Task: estimate the rev-vdW-DF2 result for SiBr2Cl2(ads) on TiSi2(021) (C49 structure, Si termination, a < c < b).
Answer: zero-point energy change on adsorption 0.02 eV, net Bader charge on the adsorbate -0.04 e, work function change on adsorption (one adsorbate per 1.36 nm²) -0.04 eV and highest harmonic wavenumber of the adsorbate 579 cm-1

Task: estimate the rev-vdW-DF2 result for SiFI3 on the mixed nickel/silicon-terminated NiSi (111) surface.
Answer: zero-point energy change on adsorption 0.01 eV, net Bader charge on the adsorbate 0.05 e, work function change on adsorption (one adsorbate per 1.16 nm²) -0.18 eV and highest harmonic wavenumber of the adsorbate 856 cm-1